Within HSE06 on r2SCAN geometries, a Zn atom (bonded to 4 O; 3.59 Å from the defect) at an O vacancy (charge +2; the missing O was bonded to 1 In, 1 Ga and 1 Zn; nearest metals Zn at 2.2 Å, Ga at 3.0 Å, Zn at 3.4 Å, In at 3.4 Å and Zn at 3.4 Å) in low-density amorphous structure of InGaZnO4 at 5.24 grams per cubic centimetre (remark: such values missed their lab check; a learned potential made the glass; the structure isn't a minimum in HSE06; includes a lasting rearrangement of the glass; the sign means little, as η is near 1) is found to have a C_Q(⁶⁷Zn) of -15.7 MHz.